Simulation summary

At the WC level, the tetragonal Pt8Ta (110) surface (space group I4/mmm) (5.9 Å thick) (remark: doubtful: it includes the strain energy of another functional's geometry) shows an E_surf of 2.2 J/m^2.
At the PET-MAD-S 1.6 (machine-learned potential) level, the tetragonal F2Ra2Te (101) surface (space group I4/mmm) (8.5 Å thick) shows an E_surf of 0.5 J/m^2.
According to r²SCAN, the tetragonal IrO4Rb4 (100) surface (space group I4/m) (12.2 Å thick) (remark: not the ground state) has an E_surf of 0.5 J/m^2.
At the r²SCAN+D3(BJ)-ATM level, the hexagonal B3Ir2 (10-10) surface (space group P6_3/mmc) (5.4 Å thick) shows an E_surf of 1.9 J/m^2.
At the MS2 level, the tetragonal CdS (101) surface (space group P4_2/mnm) (10.7 Å thick) (remark: doubtful: it includes the strain energy of another functional's geometry) shows an E_surf of 0.4 J/m^2.
At the r²SCAN level, the orthorhombic FeSiU (010) surface (space group Pnma) (3.8 Å thick) shows an E_surf of 1.5 J/m^2.
At the WC level, the (100) surface of La2FeAlO6 (space group I4/m) (10.8 Å film) (remark: not the ground state; doubtful: it includes the strain energy of another functional's geometry) shows an E_surf of 1.2 J/m^2.
At the HSE06 level, the (100) surface of CaZn2GaSi (space group I-4m2) (8.0 Å film) (remark: doubtful: it includes the strain energy of another functional's geometry) shows an E_surf of 0.7 J/m^2.
According to HSE06, the (010) surface of CaMnF6 (space group C2/m) (8.6 Å film) has an E_surf of 0.6 J/m^2.
According to HISS, the tetragonal Cd4SSe2Te (100) surface (space group I-42m) (9.2 Å thick) (remark: doubtful: it includes the strain energy of another functional's geometry) has an E_surf of 0.8 J/m^2.
According to LDA, the (010) surface of Sr2AgAl (space group P21/m) (4.7 Å film) has an E_surf of 0.8 J/m^2.
According to HSE06, the tetragonal CuNi4Pt5 (110) surface (space group P4/mmm) (5.7 Å thick) (remark: doubtful: it includes the strain energy of another functional's geometry) has an E_surf of 1.9 J/m^2.